{"formula": "Ga2O3 with an amorphous structure", "case": "Ga atom (bonded to 4 O at 1.81 to 1.86 Å), defect-free, quenched sample 7", "xc": "r2SCAN with semicore states", "remark": "such values missed their lab check; a learned potential made the glass", "C_Q(⁷¹Ga) [MHz]": 17.9}
{"formula": "Cu substituting for Si at the coincidence interface of Si-terminated CoSi2(111) with Si-terminated 3C-SiC(111)", "case": "most stable site, one solute atom per 1.10 nm², matched at 9:13 surface cells, rotated by 13.9°, SiC strained by 1.5% and 1.5%", "xc": "r2SCAN meta-GGA", "remark": "an idealized interface, with no sites tried inside the SiC", "r_min(Cu–Co) measured from the solute [Å]": 2.43, "r_min(Cu–Si) measured from the solute [Å]": 2.55, "QTAIM charge of the Cu solute [e]": 0.08, "Voronoi volume of the Cu solute [Å3]": 13.6}
{"formula": "reaction SiH3CH3* → SiH2CH3* + H* on Si-terminated CoSi2(111) precovered with 2.7 Me-amd per nm²", "case": "1.49 nm² cell, Me-amd: N,N'-dimethylacetamidinate", "xc": "optB88-vdW//rev-vdW-DF2", "remark": "not checked against measurements; the layer rearranges into a lower form than its reference; an adsorbed state may be short-lived; the layer has a lower arrangement that the search missed", "reaction energy for separately adsorbed reactants and products [eV]": -0.68}
{"formula": "low-cristobalite SiO2(101) with 4.9 single silanol groups per square nanometre", "case": "reaction O-InEt2* + O3 → O-InEt(OOOEt)* (oxidant's insertion; following O-H* + InEt3 → O-InEt2* + C2H6; the grafted In is bonded to one O and one OH of the surface), 1.63 nm² cell", "xc": "rev-vdW-DF2//r2SCAN+rVV10", "remark": "not checked against measurements", "product energy referenced to the separated reactants [eV]": -2.82, "reaction energy ΔE, separated reactants → product, at the most favorable site found [eV]": -3.01}
{"formula": "SiH3(NMe2) adsorbed on AlN(10-10), with one F on each top Al and one H on each top N", "case": "coverage 1.08 per nm², intact", "xc": "ωB97M-V//r2SCAN+rVV10", "remark": "not checked against measurements", "E_slab+ads − E_slab − E_ads,free [eV]": -0.56}
{"formula": "aqueous half-reaction [TiOCl(H2O)4]⁺ + e⁻ ⇌ [TiCl(OH)2(H2O)3]", "xc": "r2SCAN-D4/SMD//B3LYP-D4 with no outer waters and a literature proton hydration energy", "remark": "the same calculation in ωB97M-V/SMD missed its lab check; the method's mean absolute error on like measurements is 0.26 V", "standard-state reduction potential referenced to SHE [V]": -0.63}
{"formula": "alpha-Al2O3", "sg": "R-3c", "case": "Mg on Al's site next to Si on Al's site, in its lowest form at each charge", "xc": "HSEsol", "remark": "the supercell may bias an open shell's anisotropy; not checked against measurements", "minimum principal component of the elastic dipole tensor, charge state +1, Fermi level at the valence band maximum (positive for expansion) [eV]": 0.7, "middle of the three eigenvalues of the elastic dipole P, charge state q = +1, Fermi level pinned at the VBM, P > 0 for expansion [eV]": 2.4, "P_1 in the +1 charge state for E_F = E_v (elastic dipole principal values ordered P_1 ≥ P_2 ≥ P_3, positive for dilatation of the crystal) [eV]": 8.6}
{"formula": "reactant complex of the gas-phase abstraction Cu(acac)2 + Cl → Cu(CH3C(O)CHC(CH2)O)(acac) + HCl", "case": "triplet; acac: acetylacetonate", "xc": "ωB97X-D3(BJ)", "d(C–H) for the bond broken by the reaction [Å]": 1.10, "C–H Mayer BO (bond cleaved in the reaction)": 0.94, "Cl-H bond distance (bond that forms during the reaction) [Å]": 3.59, "Mayer bond order for the chlorine–hydrogen bond established in the course of the reaction": 0.00}
{"formula": "(2×1)-reconstructed Si0.5Ge0.5(100) surface with each dimer atom terminated by one hydrogen atom", "case": "etch step (*Ge)2(*SiH)Ge• + ClF3(g) → (*Ge)2(*SiH)GeF + ClF2(g) (the dangling bond taking F from ClF3), 1.22 nm² cell", "xc": "RPBE//r2SCAN+rVV10", "remark": "r2SCAN+rVV10 missed its lab check on barriers; a structure isn't fully relaxed; no saddle was found; one random arrangement of the alloy; other bonds change too; semilocal DFT tends to lower or remove radicals' barriers", "overall barrier height (greatest energy of any state above any preceding one, desorption steps included) [eV]": 1.80}
{"formula": "near-interface Ge dangling bond (back bonds: 2 Ge, 1 O) in HfO2 on Ge(001)", "case": "0.4 Å into the Ge from interface 2, the lower (001) face of Ge against HfO2, total charge 0, reaction: Ge-H + H2O → Ge-OH + H2", "xc": "HSE06 hybrid DFT", "remark": "one path at one site in one model; an end point may not be fully relaxed; may include a change elsewhere in the stack; the path dips below its start; not checked against measurements", "reaction energy, ΔE [eV]": -0.09}
{"formula": "single Pt atom adsorbed at an A-type, square-microfaceted step of Ir(111)", "xc": "transition-state theory on r2SCAN+rVV10", "remark": "this method missed its lab check on barriers", "rate constant k(25 °C) per path for terrace hops [s⁻¹]": 1.2e+07, "rate constant k(100 °C) per path for terrace hops [s⁻¹]": 1.3e+08, "rate constant k(250 °C) per path for terrace hops [s⁻¹]": 1.9e+09, "rate constant k(400 °C) per path for terrace hops [s⁻¹]": 8.8e+09}
{"formula": "aqueous [Mo(C2H5O7P2)(OH)(H2O)3]⁻", "case": "octahedral, quartet, ligand bound by 2 phosphoryl O, protonated at alcohol O and phosphoryl O; ligand, in any protonation state: 1-hydroxyethane-1,1-diphosphonate", "xc": "ωB97M-V/SMD//B3LYP-D4 with no outer waters", "net atomic charge of molybdenum from intrinsic atomic orbitals [e]": 1.45, "IAO charge on the 1-hydroxyethane-1,1-diphosphonate ligand [e]": -2.38, "mean q_IAO per H₂O ligand [e]": 0.14, "OH ligand charge (IAO) [e]": -0.50, "highest IAO charge on any H atom [e]": 0.442, "net spin population (α − β) on Mo": 2.83}
{"formula": "amorphous ternary oxide containing indium and gallium in a mole ratio of 1 to 5", "case": "Ga atom (bonded to 4 O; 3.50 Å from the defect) at interstitial H (charge -1; as H on metal; nearest metals Ga at 1.6 Å, Ga at 2.9 Å, In at 3.4 Å, In at 3.4 Å and Ga at 3.5 Å)", "xc": "r2SCAN meta-GGA", "remark": "not checked against measurements; a learned potential made the glass; usually not the lowest form at this charge; without the cell's charged background, about 0.2 eV higher per unit of positive charge; with the core hole its sign may differ", "initial-state contribution to the Ga 1s binding energy shift from the average over Ga atoms in the defect-free film [eV]": 0.19, "Ga 1s BE shift (initial state only, same atom, defective minus pristine) [eV]": 0.05}
{"formula": "antiferrodistortive strontium titanate", "case": "point defect W_Ti, charge +1, spin 1/2, about C1 symmetry, nucleus: W with 6 O at 1.88 to 1.97 Å, part of the defect and with the most spin", "xc": "PBEsol on HSE06 geometries", "remark": "some of the distortion may be the host's own", "site spin magnetisation (Voronoi-cell integration) [electrons]": 0.200}
{"formula": "clean diamond(100)-(2×1) surface with symmetric dimers", "case": "surface C atom (bonded to H and 3 C; 0.1 Å above the adsorbate-free surface's top heavy atom) beside reacted Hf(NMe2)4 (split into C8H23HfN4 (on C) and H (on C)), coverage 0.99 per nm²", "xc": "r2SCAN ΔSCF on r2SCAN+rVV10 geometries", "remark": "its lab check passed, but had no case like this; other products may be lower", "BE(C 1s) relative to E_vac of the surface prior to adsorption (single-line experimental calibration) [eV]": 290.25, "XPS chemical shift of C 1s from the substrate component [eV]": -0.70, "initial-state part of BE(C 1s) − BE(substrate C 1s) [eV]": -0.81, "final-state component of the C 1s CLS (referenced to the substrate line) [eV]": 0.11}
{"formula": "clean InP(111)A-(2×2) surface", "case": "neutral As atom on P's site, 1.80 nm² cell", "xc": "rev-vdW-DF2//r2SCAN+rVV10", "remark": "r2SCAN+rVV10 missed its lab check", "E_seg (layer 6 → layer 2, fourfold site), negative if favorable [eV]": -0.09, "E_seg(L6→L2, threefold), negative for favourable segregation [eV]": -0.26, "E_seg, 6th → 4th layer (negative if favorable) [eV]": -0.03}
{"formula": "amorphous-phase WO3", "case": "reaction W-O + H2O → W-OH + H-O of one molecule with one W-O bond, at one 1.84 Å bond picked for a low product, with the attacked W bonded to 4 O, and the leaving O to 2 W at an angle of 122° to the bond", "xc": "r2SCAN on r2SCAN+rVV10 geometries", "remark": "barely checked against measurements; a learned potential made the glass; other bonds change too; its cells are open ones, with large voids; probably about 0.2 eV too low, to judge by coupled cluster on molecules; the search is unsure in glasses with a metal", "transition-state energy relative to the gas-phase molecule and pristine glass [eV]": 0.06, "energy barrier relative to the most stable pre-reaction complex at the bond [eV]": 0.55}
{"formula": "interstitial H in non-crystalline In-Sn oxide of metal ratio In:Sn = 5:1", "case": "mean over sites", "xc": "HSE06 (relaxed in HSE06)", "remark": "a learned potential made the glass; probably too shallow; leaves out levels buried in the valence band, so may be too shallow", "occupied KS level of H measured from the conduction-band minimum, q = -1 [eV]": -1.54}
{"formula": "supported Sb_3 cluster on 1L HfS2 (1T polytype)", "case": "lowest heaped or upright form", "xc": "r2SCAN+rVV10", "shortest intracluster Sb–Sb distance [Å]": 2.66, "shortest distance to a surface S atom [Å]": 2.53, "net Bader charge of the cluster [e]": 0.58, "μ_spin(cluster), Hirshfeld [μB]": 0.0, "cluster adhesion energy referenced to the unrelaxed gas-phase cluster in its supported shape (positive means bound) [eV]": 0.99}
{"formula": "ZnSe (zinc selenide)", "case": "point defect Ge_Zn, charge +2, no free-carrier scattering, 1e20 defects/cm³, 300 K, relaxation-time approximation", "xc": "HSE06 (partly with r2SCAN force constants) + T-matrix and Boltzmann transport", "remark": "the same calculation in r2SCAN missed its lab check on dopants that give free carriers; the defect's scattering is probably a little low; the change in the bonds probably reaches beyond the atoms calculated", "phonon frequency at 50% thermal conductivity accumulation [THz]": 1.2, "cutoff phonon mean free path for 50% accumulation of κ_lat [nm]": 150}
{"formula": "unsupported 8-cation-layer (101) slab cleaved from ferroelectric o-HfO2 (Pca21)", "case": "polar axis c, with 3 H2O taken up on each face per 36 Å² cell", "xc": "r2SCAN+rVV10", "remark": "not checked against measurements; it may have no barrier to the lower form; only metastable", "avg. OH–cation bond length (CN 3, positive polar face) [Å]": 2.27, "mean net charge from Bader analysis of OH with 3 cation neighbours on the polarisation's positive face [e]": -0.69}
{"formula": "amorphous ternary oxide containing indium and zinc in a mole ratio of 1 to 1", "case": "O atom (bonded to 1 In and 2 Zn; 3.49 Å from the defect) at interstitial H (charge -1; as H on metal; nearest metals Zn at 1.7 Å, In at 1.9 Å, Zn at 2.9 Å, Zn at 3.3 Å and Zn at 3.4 Å)", "xc": "LAK on r2SCAN geometries", "remark": "such values missed their lab check; a learned potential made the glass; usually not the lowest form at this charge; includes a lasting rearrangement of the glass", "¹⁷O C_Q [MHz]": 4.74}
{"formula": "gaseous SiCl4(PMe3)", "case": "name: tetrachloro(trimethylphosphine)silicon", "xc": "G0W0@ωB97X-D3(BJ)//ωB97X-D3(BJ)", "remark": "not checked against measurements", "binding energy of occupied level 14 counted down from the HOMO, degenerate levels counted once [eV]": 23.4, "binding energy of occupied level 15 counted down from the HOMO, degenerate levels counted once [eV]": 23.9, "binding energy of occupied level 16 counted down from the HOMO, degenerate levels counted once [eV]": 24.8, "binding energy of occupied level 17 counted down from the HOMO, degenerate levels counted once [eV]": 25.2, "binding energy of occupied level 18 counted down from the HOMO, degenerate levels counted once [eV]": 26.0}
{"formula": "N-on-O substitutional defect near the amorphous Al2O3/amorphous InGaZn4O7 heterointerface", "case": "2.2 Å into the amorphous InGaZn4O7 from interface 1, at a site bonded to 4 Zn", "xc": "HSE06 hybrid DFT", "remark": "one site in one model; a metastable level; the glass itself may hold the carrier; includes a wider rearrangement of the stack; not converged with the cell's size; this method missed its lab check; includes rebonding", "E − E_V of amorphous InGaZn4O7 for the vertical +3 → +4 transition [eV]": -0.31, "relaxation energy after the vertical transition from charge +3 to +4 [eV]": 2.09, "offset ΔQ of the potential energy minima in the configuration coordinate diagram, +4/+3 [amu^½ Å]": 21.1}